Crystal  Method  C-H distance in the transition state (breaking bond) [Å]  Magnitude of the transition state's imaginary frequency (rigid slab) [cm-1]  Net Bader charge on the adsorbate in the transition state [e]  Zero-point correction to the forward barrier [eV]
the reaction CH3CH2CH2CH3* → CH3CH2CH2CH2* + H* on Al/Cu-terminated θ-CuAl2(101)  rev-vdW-DF2  1.64  918  -0.57  -0.17
dissociation of adsorbed CHNH2 into adsorbed CNH2 and H on Pt(111)  rev-vdW-DF2  1.36  375  0.09  -0.19
CHNH* → CNH* + H* on Al/Ru-terminated RuAl(110)  rev-vdW-DF2  1.40  595  -0.48  -0.21
Cu(111): cyclo[CH2CH2CH2CH2CH]* → cyclo[CH2CH2CH2CHCH]* + H*  rev-vdW-DF2  1.50  967  -0.19  -0.15